DFT results

Au1 V5 [No. 165] by r2SCAN meta-GGA → E_form -0.12 eV atom⁻¹
TmAuSn [F-43m] by r2SCAN meta-GGA → crystal density 11.10 g/cm3, signed distance to the hull of all other phases (positive above) -175 meV per atom
Ca5 Ga2 N4 [No. 64] by DFT (PBEsol) → G 50 GPa, E 123 GPa
MgCdZn2Se4 [I-42m] by r²SCAN+rVV10 → G 21 GPa, E 56 GPa
geikielite (magnesium metatitanate), (10-14) face by r2SCAN meta-GGA → energy of adsorption Ead of H bound to an anion 0.58 eV
Au2 In3 La1(100) surface [No. 12] by r2SCAN meta-GGA → E_vac − EF 4.02 eV
schafarzikite-type MgSb2O4(110) surface by r2SCAN meta-GGA (remark: on (110), next to O and Sb) → r2SCAN H2(g) dissociative chemisorption barrier 1.589 eV, transition-state energy ETS for dissociative adsorption of H2 (r²SCAN) 1.59 eV
Ba24ZnV7O40 [I-4m2] by r²SCAN+U (remark: the magnetic order is undecided) → total magnetic moment per atom 0.01 Bohr magnetons per atom